Within PET-MAD-S 1.6 (machine-learned potential), CdZn2STeSe [Cm, #8] is found to have a shear modulus (Hill average) of 23.41 GPa, a Young's modulus (Hill average) of 61.40 GPa, a highest zone-centre vibration of the computed cell of 301.2 cm⁻¹, an energy of mixing from CdZn2STe2 and CdZn2SSe2 in the P3m1 structure of 6.135 meV/atom, a Poisson's ratio (Hill average) of 0.311 and a longitudinal speed of sound in a polycrystal of 4.036 km/s.
Sc4SbBi3 [P2/c] was studied in PET-OMAD-S (machine-learned potential), where its shear modulus (Hill average) equals 34.97 GPa, its Young's modulus (Hill average) equals 88.50 GPa and its Poisson's ratio (Hill average) equals 0.266.
Within rVV10, H3CdSI3 [P1, #1] is found to have a shear modulus (Hill average) of 3.84 GPa, a Young's modulus (Hill average) of 10.32 GPa and a Poisson's ratio (Hill average) of 0.343.
Within PET-OMat-S (machine-learned potential), intermetallic Ta4IrCo [P4/mcc, #124] is found to have a shear modulus (Hill average) of 70.31 GPa, a Young's modulus (Hill average) of 190.8 GPa, an elastic constant C11 of 317.4 GPa, an elastic constant C12 of 207.5 GPa, an elastic constant C13 of 141.7 GPa and an elastic constant C33 of 388.2 GPa.